Computed values

Cr2 Hf1 N5 Nb2 (space group R3m, rhombohedral), molybdenum-for-chromium substitution (site 1 of 2), 1/8 substitution; r2SCAN+rVV10 (remark: doubtful: it includes the strain energy of another functional's geometry); energy of substitution 0.2 eV